{"compound": "Ta₃Co₂OsN", "space_group": "Fd-3m", "system": "(100) surface plane", "method": "DFT-r2SCAN", "E_surf [J/m2]": 3.18}
{"compound": "CuPSe₂", "space_group": "C2/c", "system": "(100) surface plane", "method": "r²SCAN+rVV10", "E_surf [J/m2]": 0.16}
{"compound": "KNa5As2", "space_group": "Immm", "system": "(010) surface", "method": "r²SCAN+rVV10", "E_surf [J/m2]": 0.33}
{"compound": "CaCu(PO₄)(OH)", "space_group": "P2₁2₁2₁", "system": "(120) surface plane", "method": "DFT-r2SCAN", "E_surf [J/m2]": 0.77}
{"compound": "YPd6Sn", "space_group": "Fm-3m", "system": "(331) surface", "method": "DFT-PBEsol", "E_surf [J/m2]": 1.67}
{"compound": "SrCa3P2I2", "space_group": "R-3m", "system": "(0001) surface", "method": "DFT-r2SCAN", "remark": "may be polar", "E_surf [J/m2]": 0.87}
{"compound": "Hf2ReRh", "space_group": "Fm-3m", "system": "(211) surface", "method": "DFT-r2SCAN", "E_surf [J/m2]": 2.81}
{"compound": "CsKYSc8Zr5N16", "space_group": "P2/m", "system": "(001) surface", "method": "DFT-r2SCAN", "E_surf [J/m2]": 0.27}
{"compound": "CaSc₂O₃F", "space_group": "Cmcm", "system": "(131) surface plane", "method": "DFT-PBEsol", "E_surf [J/m2]": 1.04}
{"compound": "Fe₃InN", "space_group": "Pm-3m", "system": "(100) surface plane", "method": "DFT-r2SCAN", "E_surf [J/m2]": 1.14}
{"compound": "Ca₂MgMoO₆", "space_group": "R3", "system": "(20-25) surface plane", "method": "DFT-r2SCAN", "E_surf [J/m2]": 1.34}
{"compound": "VFe4Co3", "space_group": "R-3m", "system": "(10-10) surface", "method": "DFT-r2SCAN", "E_surf [J/m2]": 2.78}